crystal  symmetry  theory  result
CeZnGe  P6₃/mmc  r2SCAN  ⟨V_Bader⟩(Ce) 22.3 Å^3; ⟨V_Bader⟩(Zn) 18.1 Å^3; ⟨V_Bader⟩(Ge) 26.5 Å^3
ErMgPd  P6̄2m  r2SCAN  ⟨V_Bader⟩(Er) 18.1 Å^3; ⟨V_Bader⟩(Mg) 7.6 Å^3; ⟨V_Bader⟩(Pd) 37.3 Å^3
BaPdAuIn  R3m  r2SCAN  elastic stiffness constant C11 104 GPa; elastic stiffness constant C12 54.6 GPa; elastic stiffness constant C13 29.2 GPa; elastic stiffness constant C33 68.2 GPa; elastic stiffness constant C44 15.8 GPa; elastic stiffness constant C14 -1.6 GPa
B32 LiCd  -  r2SCAN  interband ε2 averaged over 800–2500 nm 19
Y₃Mg₃PtGa₂  P6̄2m  r2SCAN  color coordinate L* 82; CIELAB a* (+ red, − green) -6; CIELAB b* 7; C* value in CIELAB color space 9
CoIn₂TeO₈  Cmmm  r2SCAN+U  formation energy from the elements -1.37 eV atom⁻¹
GeO  P2₁2₁2₁  r2SCAN  mean atomic volume 15.4 Å^3/atom
Y₄RhPt₃  Pmm2  r2SCAN  mean atomic volume 21.9 Å^3/atom